r²SCAN+SOC run on SrRhBi (#11), (010)-oriented surface, 9.0 Å thick film finished: surface energy = 0.85 J/m²
MS1 run on RhPt9Ni2 (#123) finished: density of states within about 0.4 eV of the Fermi level = 1.239 states/eV per atom, spin polarisation near the Fermi level = -17.51 %, largest spin moment on one atom = 1.175 μB
LDA run on GeSi7C7Sn (#156), point defect Ga_Si (site 4 of 7), substitution level 1/21 finished: density of states within about 0.4 eV of the Fermi level = 0.078 states/eV per atom
PBEsol run on Mg3RhPt2In3 (#157), point defect Pt_Rh^{0}, 54-atom cell, chemical potentials of the pure elements finished: formation energy = -0.35 eV
PBEsol run on MnAuO3 (#11), (100)-oriented surface, 17.8 Å thick film (remark: not the ground state) finished: work function = 5.74 eV
HSE06 run on Mg2CdZn5O8 (#156), point defect Cd_Mg^{0} (site 2 of 2), 48-atom supercell finished: mean outward shift of the defect site's first shell of neighbours = 0.185 Å, largest shift of a host atom = 0.187 Å
HSE06 run on GdTaO4 (P2/c), (010) surface, 10.9 Å film finished: ionization energy = 8.49 eV
SOGGA run on Y2NiF8 (C2/m) finished: magnetic moment = 0.18 μB per atom
r2SCAN run on BaCuBi (#187), (11-20)-oriented surface, 4.6 Å thick film finished: electron affinity = 2.32 eV
PBEsol run on Au6Cu5 (Immm), Cd substituting for Au (next to 5 Au and 6 Cu), 1 in 18 finished: density of states within about 0.4 eV of the Fermi level = 0.292 states/eV per atom
HSE06 run on Sc3In2AlN6 (#25), point defect V_In^{0} (site 1 of 2), 48-atom supercell (remark: doubtful: the moment doesn't fit the electron count, so bands are partly filled on this k-mesh) finished: calculated widest gap near the Fermi level = 2.000 eV, calculated gap between filled and empty levels = 0.000 eV, net spin moment of the cell = 2 μB, largest spin moment on one atom = 0.261 μB
r2SCAN run on MgLaAg2 (#194) finished: volume = 24.0 Å³ per atom
r2SCAN run on Sn3ZnO4 (#38) (remark: doubtful: it includes the strain energy of another functional's geometry) finished: formation energy = -1.32 eV per atom
HSEsol run on Ba2SrS3 (#164), (10-10)-oriented surface, 11.4 Å thick film finished: electron affinity = 2.13 eV
optB88-vdW run on TaMoS3Te (#6), point defect Cl_S (site 1 of 6), substitution level 1/12 finished: density of states within about 0.4 eV of the Fermi level = 0.502 states/eV per atom
MACE-MPA-0 (machine-learned potential) run on AgCu8In3 (#156), point defect Sn_In (next to 3 Ag, 12 Cu and 1 In), substitution level 1/9 finished: substitution energy = 0.10 eV
r2SCAN run on UCd2O5 (#15), point defect N_O (site 2 of 3), substitution level 1/20 finished: net spin moment of the cell = 1 μB, largest spin moment on one atom = 0.542 μB
PBEsol run on Ge6SnSe8, point defect V_Se^{0} (next to 2 Ge and 1 Sn) in a sheet, 30-atom cell, chemical potentials of the pure elements finished: formation energy = 1.30 eV
HSE06 run on PtNi6AgAl8 (Cmmm) finished: density of states within about 0.4 eV of the Fermi level = 0.289 states/eV per atom
r2SCAN run on niobium(II) oxide (#221) finished: density of states within about 0.4 eV of the Fermi level = 0.368 states/eV per atom
r²SCAN-L run on BaSr4InAl5 (#187), point defect Sn_Al (3-fold site), substitution level 1/20 finished: density of states within about 0.4 eV of the Fermi level = 0.571 states/eV per atom
r²SCAN+D3(BJ)-ATM run on CaScHf2N4 (#74), (110)-oriented surface, 4.6 Å thick film finished: surface energy = 1.53 J/m²
optPBE-vdW run on CrMnSe4 (#10), nanosheet, 1L finished: magnetic moment = 0.86 μB per atom
PBEsol run on MgZr6Sn (P-6m2), Sc substituting for Zr (site 1 of 2), 1 in 18 finished: density of states within about 0.4 eV of the Fermi level = 0.941 states/eV per atom
HSE06 run on V2W5 (#12), (001)-oriented surface, 6.9 Å thick film finished: calculated band gap = 0.00 eV
PBEsol run on CaY4Rh5 (#123), (101)-oriented surface, 10.0 Å thick film finished: work function = 3.29 eV
r2SCAN run on Mg6STe5 (C2/m) (remark: doubtful) finished: electron effective mass = 0.25 electron masses
r2SCAN run on NiCuSn6 (R-3), Co substituting for Ni, 1 in 4 finished: density of states within about 0.4 eV of the Fermi level = 0.443 states/eV per atom
r2SCAN run on V3Te (#223) finished: formation energy = -0.19 eV per atom
HSE06 run on Pb3ZnSTe3 (#38) finished: calculated band gap = 1.17 eV
PET-OMat-S (machine-learned potential) run on germanium(IV) sulfide (#122), point defect Bi_S, substitution level 1/20 finished: substitution energy = 1.41 eV
LDA run on Cu5Al2Si (I4/mmm), (100) surface, 7.5 Å film (remark: doubtful: the cells may differ in a second way, such as a distortion that only some of them made, so their differences needn't come from the stated change) finished: work function = 4.56 eV